Calculated properties

compound & space group & system & method & remark & ¹⁷⁷Hf isotropic hyperfine parameter a_iso [MHz] & ¹⁷⁷Hf dipolar HFC A_dip (A∥ = A_iso + 2A_dip) [MHz] \\
\hline
baddeleyite-type hafnium dioxide & - & F–C complex (F_O–C_O), charge 0, spin 1/2, on the O site with 4 Hf at a mean 2.20 Å and the O site with 3 Hf at a mean 2.08 Å, about C1 symmetry, nucleus: Hf with 6 O at 2.06 to 2.25 Å and 1 C at 2.24 Å, 2.24 Å from the atom with the most spin & DD-PBE0 on HSE06 geometries & this charge is never the stable one; the isotropic part lacks core polarization & 60.1 & 7.50 \\
ordered Hf₀.₅Zr₀.₅O₂ & Pc & Fe substitutional on Hf, polar orthorhombic phase, Hf and Zr in alternate (001) planes, charge 0, spin 3, about C1 symmetry, nucleus: Hf with 7 O at 2.02 to 2.31 Å, 4.0 Å from the atom with the most spin & DFT-HSE06 & hardly checked against measurements for such a metal; a lower, rearranged state exists; the isotropic part lacks core polarization & -1.99 & 0.04 \\